DFT results

Crystal, Symmetry, System, Theory, Remark, Result
Sr3Al3Ge2SbO14, P321, self-trapped hole, r2SCAN meta-GGA, -, polaron self-trapping energy 0.85 eV; level position above the VBM 2.18 eV; lattice deformation energy 1.33 eV; hopping barrier 0.15 eV
TiAu2(101) slab, I4/mmm, "outermost layer half a plane of Ti, subsurface Au", r2SCAN meta-GGA, -, surface energy γ 1.78 J/m²
Sr3ZnO4, Cmmm, "(221) surface, ending in O over SrZn, from the bulk band edges", r2SCAN meta-GGA, -, VBM depth below vacuum 4.11 eV
MgScGaO4, Imma, antisite Mg on the Sc sublattice (Mg_Sc), r²SCAN with HSE06 band edges, further charges may be stable, emission bandwidth at 300 K for electron capture by a center of charge 0 0.70 eV
C9H11Cd2NO13, P-1, "(001) surface, ending in half a plane of H over H2O, from the bulk band edges", HSE06 hybrid DFT, -, electron affinity χ 2.61 eV
Cd2Si2AsP3(100) slab, C2, "outermost layer half a plane of AsP, subsurface CdSi", r2SCAN meta-GGA, -, average surface energy 0.99 J/m²; height of occupied surface states above the valence-band maximum (VBM) 0.23 eV; depth of empty surface states below the conduction band minimum 0.43 eV; mean tensile surface stress averaged over in-plane directions 1.5 N/m
InP, F-43m, "Se migration by the vacancy mechanism, zinc-blende, on P's site, paired with a vacancy of P, charge +2", HSE06 hybrid DFT, "The guest and the vacancy have formal charges of one sign, so they may repel, and be kept together only by the definition", migration energy (E_m) for three-dimensional transport 2.43 eV; energy of the highest saddle point for an impurity jump 2.07 eV
Sr3Ga2O6, I4/mmm, "substitutional La on the Sr site (La_Sr), site 2a at 0 0 0, in the growth that favours it most", r²SCAN with HSE06 band edges, -, E_form (E_F at midgap) -1.19 eV